Calculated properties

formula  symmetry  method  result
CuZn₃O₃  Cmc2₁, orthorhombic  DFT-r2SCAN  volume 12.0 Å³ per atom
CuFeSc2O5  P-6m2  LDA+U  twist of the spin spiral, by the generalised Bloch theorem 749 ° per nm
YRu₂O₅  Pnma, orthorhombic  DFT-r2SCAN  largest atomic moment 0.28 μB; magnetisation 0.00 T; size of the spin polarisation at Fermi level 0.00 %; lead of parallel spins over the best other order -7.9 meV per magnetic atom
CuMoO3  P21/m  DFT-r2SCAN  energy of formation -1.61 eV per atom
Sn₂GeAs₄  P-1, triclinic  r2SCAN+rVV10  net moment 0.00 μB per atom
MoRh8  I4/mmm  DFT-r2SCAN  volume 13.9 Å³ per atom
Fe₂GeO₅  Pnnm, orthorhombic  DFT-r2SCAN  magnetisation with spins free to turn 0.00 T; lead of the lowest order, collinear or not, over parallel spins 332 meV per magnetic atom
YMoSbO7  P21/c  r2SCAN+rVV10  energy of formation -2.44 eV per atom